Y2MnNi4P3 [P-4m2]; r²SCAN+rVV10; DOS within ~0.4 eV of EF 0.547 states/eV per atom; spin polarization near the Fermi level 0.07 %; largest atomic spin magnetic moment 3.577 μB
Al₄NiSc₂Si₂, (001)-oriented slab, around 9 Å in thickness, indices relative to the ordered structure's axes, outermost Sc exchanged for Lu; HSE; DOS within ~0.2 eV of EF 0.447 states/eV per atom
AgTa₂F₁₂ [P1̄], 2D form, 1L; r²SCAN+D3(BJ); DOS within ~0.2 eV of EF 0.375 states/eV per atom
CoSc₅ (100) surface [C2/m], d_slab = 20.3 Å; HSE; DOS within ~0.2 eV of EF 0.870 states/eV per atom